{"formula": "wurtzite gallium mononitride", "sg": "P63mc, no. 186", "case": "Li_Ga-P_N complex, charge -2, atom: Ga with 3 N at 1.96 Å and 1 P at 2.19 Å, 2.2 Å from the defect", "xc": "DFT (r2SCAN)", "ground-state Bader charge of Ga [e]": 1.38, "defect-induced change in the Bader charge on gallium [e]": -0.23}